First-principles data

compound; symmetry; system; theory; result
trigonal K2TiN2; P-3m1, No. 164; -; GAM; "average DOS within approximately ±0.2 eV of the Fermi level 0.483 states/eV per atom; shear modulus (VRH average) 17.61 GPa; Young's modulus (Voigt–Reuss–Hill average) 46.33 GPa; elastic stiffness c11 125.3 GPa; elastic stiffness c12 43.05 GPa; elastic stiffness c13 6.19 GPa"
tetragonal UCoGa5; P4/mmm, No. 123; -; DFT (LDA); average DOS within approximately ±0.2 eV of the Fermi level 0.619 states/eV per atom
cubic TiNbCo6; Fm-3m, No. 225; -; TPSS; average DOS within approximately ±0.2 eV of the Fermi level 0.979 states/eV per atom
AgCu2Ga5; Cm; -; DFT-PBEsol; average DOS within approximately ±0.2 eV of the Fermi level 0.292 states/eV per atom
Ta5WCr4; P4/mmm; -; DFT-PBEsol; "average DOS within approximately ±0.2 eV of the Fermi level 0.969 states/eV per atom; shear modulus (VRH average) 65.90 GPa; Young's modulus (Voigt–Reuss–Hill average) 181.1 GPa; elastic stiffness c11 382.3 GPa; elastic stiffness c12 166.7 GPa; elastic stiffness c13 168.8 GPa"
PdCuAuIn; Pmmm; -; PBEsol+SOC; average DOS within approximately ±0.2 eV of the Fermi level 0.374 states/eV per atom
TiAl2; Cmcm; on the lattice of TiSi2; HSEsol; average DOS within approximately ±0.2 eV of the Fermi level 0.395 states/eV per atom
orthorhombic AuCuPdSn; Ama2, No. 40; -; DFT-PBEsol; average DOS within approximately ±0.2 eV of the Fermi level 0.374 states/eV per atom
monoclinic MnVSe3; P21/m, No. 11; +1.5% biaxial strain parallel to (001); rVV10; "average DOS within approximately ±0.2 eV of the Fermi level 0.552 states/eV per atom; maximum local spin moment 3.084 μ_B; E_strained − E_unstrained 1.880 meV/atom; mean in-plane normal stress in the tension-positive convention 1.036 GPa"
orthorhombic Ti4WCo; Cmmm, No. 65; -; DFT-PBEsol; "average DOS within approximately ±0.2 eV of the Fermi level 1.476 states/eV per atom; shear modulus (VRH average) 51.74 GPa; Young's modulus (Voigt–Reuss–Hill average) 139.5 GPa; VRH Poisson's ratio 0.348; vL (polycrystal) 5.246 km/s; transverse sound velocity vt of the polycrystalline aggregate 2.531 km/s"
MnNi6In; P4/mmm; -; DFT-HSE06; "average DOS within approximately ±0.2 eV of the Fermi level 0.180 states/eV per atom; spin polarization near EF -2.62 %; maximum local spin moment 3.905 μ_B"
hexagonal Ca3PdGa3Ge2; P-62m, No. 189; +1% biaxial strain parallel to (0001); vdW-DF-cx; average DOS within approximately ±0.2 eV of the Fermi level 0.317 states/eV per atom
orthorhombic MgCd2SnO4; Imm2, No. 44; -; DFT (LDA); average DOS within approximately ±0.2 eV of the Fermi level 0.028 states/eV per atom
tetragonal ScRhSnAl4; P4/mmm, No. 123; +1% biaxial strain parallel to (100); DFT-HSE06; "average DOS within approximately ±0.2 eV of the Fermi level 0.257 states/eV per atom; E_strained − E_unstrained 2.364 meV/atom; mean in-plane normal stress in the tension-positive convention 2.133 GPa"
orthorhombic Lu2InSi2; Immm, No. 71; -; DFT-r2SCAN; average DOS within approximately ±0.2 eV of the Fermi level 0.403 states/eV per atom
cubic YWF6; Fm-3m, No. 225; -; WC; average DOS within approximately ±0.2 eV of the Fermi level 1.595 states/eV per atom